First-principles data

Zr₄BN [#74]
functional: DFT (r2SCAN)
absolute value of the nuclear quadrupole coupling constant of nitrogen: 0.345 MHz
highest ν_NQR(N): 0.263 MHz

Ba3CrTi2O9 [C2/m]
functional: r2SCAN+U
absolute value of the nuclear quadrupole coupling constant of titanium: 12.3 MHz
highest ν_NQR(Ti): 2.64 MHz

RuMgSbO₆ [#102]
functional: DFT (r2SCAN)
absolute value of the nuclear quadrupole coupling constant of ruthenium: 23.4 MHz
highest ν_NQR(Ru): 6.91 MHz
EFG tensor eigenvalue V_zz for Sb: -4.27 ×10²¹ V/m²
η of the EFG at Sb: 0.49
absolute value of the nuclear quadrupole coupling constant of antimony: 56.1 MHz
highest ν_NQR(Sb): 16.1 MHz

MnAg₂CaBr₆ [#148]
functional: r2SCAN+U+rVV10
absolute value of the nuclear quadrupole coupling constant of bromine: 59.0 MHz
highest ν_NQR(Br): 33.9 MHz